First-principles data

Q: What does r2SCAN give for a neutral Pd_Ge center in Ca2Pd6Ge3 (calcium palladium germanide) in P31m (33-atom cell)?
A: The density of states within about 0.4 eV of the Fermi energy is 0.446 states/eV per atom.

Task: estimate the r2SCAN result for intermetallic Sr2Ir3AuGa4 in C222.
Answer: density of states within about 0.4 eV of the Fermi energy 0.453 states/eV per atom

Task: estimate the r²SCAN+SOC result for Ga substituting for Co in C15 TiCo2 in Fd-3m (6.25% Ga).
Answer: density of states within about 0.4 eV of the Fermi energy 1.306 states/eV per atom

Task: estimate the r²SCAN+rVV10 result for Ga substituting for Al in FeAlGe in P42/mmc (12.5% Ga).
Answer: density of states within about 0.4 eV of the Fermi energy 0.600 states/eV per atom